{"compound": "Si(001)-2×1 with adsorbed H on all spectator sites", "system": "band of the twist of SiH2 bonded to Cl and Sn (one mode per cell) at the reacting site after the step SiH2Cl2(g) → SiH2Cl* + Cl* (at the two atoms of one dimer (bare Si and bare Sn)), simulation cell of 2.4 nm²", "method": "rev-vdW-DF2", "remark": "not checked against measurements; the product may have lower forms", "infrared intensity I_⊥ (per cell, field perpendicular to the surface plane) [km/mol]": 0.4}